First-principles data

Crystal & System & Method & Remark & Result \\
\hline
peroxide center from intrinsic hole trapping (q = +2) in amorphous indium-gallium-zinc oxide with a metal atom ratio of 1:3:2 & on atoms at most a few Å from an O site at the VB maximum, starting bond distances to Zn/Zn/In = 1.90/1.91/2.06 Å, E$_{C}$ − E$_{F}$ = 0, ref. perfect film & DFT-HSE06 & a learned potential made the glass; not checked against measurements, and a related check on crystals missed; one site in one model & ΔE$_{f}$ (charge +2) 4.49 eV \\
Mo(111) with adsorbed Al(CH$_{3}$)$_{3}$F & - & rev-vdW-DF2 & this method missed its lab check; some starts fell apart, so it may be short-lived & ΔE$_{f}$ [Al(s), CH$_{4}$(g), HF(g), H$_{2}$(g) reference] -1.41 eV \\